First-principles data

A C substitutional on Al in α-aluminum oxide (q = +1, C displaced from the lattice site after relaxation) was studied in r2SCAN, where its on-site force constant of C along the softest direction equals 22.2 eV/Å², its C self-force constant in the principal direction of intermediate stiffness equals 67.9 eV/Å² and its on-site IFC of C (stiffest axis) equals 67.9 eV/Å².

Within r2SCAN, a C substitutional on N in β-silicon nitride (N site at Wyckoff 2c (C$_3$ axis), q = 0, 1 unpaired e⁻) is found to have an on-site force constant of C along the softest direction of 8.4 eV/Å², a C self-force constant in the principal direction of intermediate stiffness of 36.6 eV/Å² and an on-site IFC of C (stiffest axis) of 36.6 eV/Å².

Within HSE06, a C substitutional on Si in zinc-blende GeSi (ordered cell, neutral defect) is found to have an on-site IFC of C (isotropic) of 13.3 eV/Å².

Within HSE06, a C substitutional on Zn in zinc oxide (ZnO) (q = +2, C displaced from the lattice site after relaxation) (remark: rough, as an atom is too loosely held to be harmonic) is found to have an on-site force constant of C along the softest direction of 23.1 eV/Å², a C self-force constant in the principal direction of intermediate stiffness of 65.4 eV/Å² and an on-site IFC of C (stiffest axis) of 65.8 eV/Å².

A C substitutional on Sb in gallium antimonide (GaSb) (in the q = -1 charge state) was studied in PBEsol (remark: the host's gap nearly or wholly closes in this functional), where its on-site IFC of C (isotropic) equals 12.2 eV/Å².

C on Al's site in zinc-blende AlAs (F-43m) (charge -1) was studied in PBEsol (remark: from a small supercell, whose images affect the defect strongly), where its on-site IFC of C (isotropic) equals 8.8 eV/Å².

A substitutional C impurity in germanium (Ge) (charge-neutral) was studied in PBEsol (remark: the host's gap nearly or wholly closes in this functional; sensitive to a small gap between the defect's levels), where its on-site IFC of C (isotropic) equals 11.0 eV/Å².

A C substitutional on P in gallium phosphide (GaP) (in the q = -1 charge state) was studied in HSE06, where its on-site IFC of C (isotropic) equals 16.2 eV/Å².

A C substitutional on Zr in baddeleyite (zirconium dioxide) (charge q = 0, off-site relaxation of C, quasi-interstitial beside the vacant site) was studied in r2SCAN, where its on-site force constant of C along the softest direction equals 23.6 eV/Å², its C self-force constant in the principal direction of intermediate stiffness equals 62.1 eV/Å² and its on-site IFC of C (stiffest axis) equals 77.1 eV/Å².

A C interstitial in aluminum nitride (AlN) (in the q = -2 charge state) was studied in PBEsol (remark: from a small supercell, whose images affect the defect strongly), where its on-site force constant of C along the softest direction equals 16.8 eV/Å², its C self-force constant in the principal direction of intermediate stiffness equals 20.8 eV/Å² and its on-site IFC of C (stiffest axis) equals 40.9 eV/Å².

A C substitutional on O in magnesium oxide (MgO) (in the q = -2 charge state) was studied in HSE06, where its on-site IFC of C (isotropic) equals 23.1 eV/Å².

Within HSE06, a C substitutional on O in monoclinic gallium(III) oxide (3-fold O site with 2 tetrahedral Ga neighbors, q = +4, C relaxes off-site into a C_i–V_O-like configuration) (remark: rough, as an atom is too loosely held to be harmonic) is found to have an on-site force constant of C along the softest direction of 12.2 eV/Å², a C self-force constant in the principal direction of intermediate stiffness of 44.9 eV/Å² and an on-site IFC of C (stiffest axis) of 68.3 eV/Å².

A C substitutional on O in monoclinic hafnia (net defect charge +4, carbon displaced on relaxation to a quasi-interstitial position by the empty threefold oxygen site) was studied in r2SCAN, where its on-site force constant of C along the softest direction equals 6.5 eV/Å², its C self-force constant in the principal direction of intermediate stiffness equals 41.5 eV/Å² and its on-site IFC of C (stiffest axis) equals 46.2 eV/Å².

C on In's site in zinc-blende InP (F-43m) (neutral, 1 unpaired electron, C relaxed off the site) was studied in PBEsol, where its on-site force constant of C along the softest direction equals 3.4 eV/Å², its C self-force constant in the principal direction of intermediate stiffness equals 17.8 eV/Å² and its on-site IFC of C (stiffest axis) equals 17.8 eV/Å².

Within r2SCAN, a C substitutional on B in zinc-blende boron phosphide (F$\bar{4}$3m) (in the q = +1 charge state) is found to have an on-site IFC of C (isotropic) of 19.1 eV/Å².

Within r2SCAN, a substitutional C impurity in silicon (Si) (charge-neutral) is found to have an on-site IFC of C (isotropic) of 13.5 eV/Å².

Within r2SCAN, a C substitutional on O in bixbyite indium(III) oxide (q = +4, off-site relaxation to a geometry resembling C_i + neighboring vacancy) (remark: rough, as an atom is too loosely held to be harmonic) is found to have an on-site force constant of C along the softest direction of 7.9 eV/Å², a C self-force constant in the principal direction of intermediate stiffness of 45.9 eV/Å² and an on-site IFC of C (stiffest axis) of 55.1 eV/Å².

Within HSE06, a C substitutional on Be in wurtzite beryllium oxide (P6$_3$mc) (q = -4, off-site relaxation to a geometry resembling C_i + neighboring vacancy) is found to have an on-site force constant of C along the softest direction of 19.8 eV/Å², a C self-force constant in the principal direction of intermediate stiffness of 33.3 eV/Å² and an on-site IFC of C (stiffest axis) of 50.1 eV/Å².